First-principles data

Calculations on a neutral P-on-Se antisite (3-fold site) in a sheet of AgP2BiSe6 (30-atom cell, from the pure elements) with PBE yield a formation energy of 1.12 eV.
Calculations on a neutral V_Te center (site 3 of 3) in Bi2Sb2Se3Te3 (Cm) (30-atom cell, chemical potentials of the pure elements) with rev-vdW-DF2 (remark: doubtful: it includes the strain energy of another functional's geometry) yield a formation energy of 1.45 eV.
With SCAN, we obtain for a neutral P_Ga center in GaP (32-site supercell, μ_P at the P-rich limit) (remark: doubtful: it includes the strain energy of another functional's geometry) a formation energy of 2.32 eV.
With PBE, we obtain for a neutral V_Cd center in Cd2SSe (P-4m2) (32-atom cell, chemical potentials of the pure elements) a formation energy of 3.61 eV.
Calculations on a neutral H_i center in spinel CdIn2O4 (28-atom cell, chemical potentials of the pure elements) with PET-OMat-S (machine-learned potential) yield a formation energy of 0.50 eV.
Calculations on a neutral Ti-on-Co antisite (6-fold site) in Ti4Co7Ge6 (Im-3m) (34-atom cell, from the pure elements) with PET-OMat-S (machine-learned potential) yield a formation energy of 0.84 eV.
Calculations on a neutral V_In center in In2GaAlO6 (P-6m2) (30-atom cell, chemical potentials of the pure elements) with r2SCAN yield a formation energy of 9.75 eV.
With LDA, we obtain for a neutral V_Mo center in WMo2Si6 (C222) (36-atom cell, chemical potentials of the pure elements) (remark: doubtful: it includes the strain energy of another functional's geometry) a formation energy of 3.09 eV.
With r2SCAN, we obtain for a neutral V_Ga center in Ga2Al2SnO8 (C2/m) (39-atom cell, chemical potentials of the pure elements) a formation energy of 10.47 eV.
Calculations on a neutral Si vacancy (next to 4 Si) in GeSi5 (Imm2) (30-atom cell, Si-rich) with rev-vdW-DF2 (remark: doubtful: it includes the strain energy of another functional's geometry) yield a formation energy of 3.33 eV.
With PBEsol, we obtain for a neutral As_In center in InAs (32-site supercell, μ_In at the In-rich limit) a formation energy of 2.08 eV.
With PBEsol, we obtain for a neutral V_W center in a sheet of WS2 (36-site supercell, μ_W at the W-rich limit) a formation energy of 7.08 eV.
Calculations on a neutral Nb-on-Na antisite in NaLiNb2O6 (R3) (40-atom cell, from the pure elements) with MACE-MPA-0 (machine-learned potential) yield a formation energy of 0.93 eV.
With PBE+D3(BJ), we obtain for a neutral Al_i center in Al5BP6 (Cm) (36-atom cell, chemical potentials of the pure elements) (remark: doubtful: it includes the strain energy of another functional's geometry) a formation energy of 1.38 eV.
Calculations on a neutral Bi-on-In antisite in InGa2SbBi2 (P3m1) (24-atom cell, from the pure elements) with r2SCAN yield a formation energy of 1.35 eV.
Calculations on a neutral V_Mo center (site 3 of 4) in Mo4S4Se3Te (P3m1) (36-atom cell, chemical potentials of the pure elements) with PBE+D3(BJ) yield a formation energy of 5.70 eV.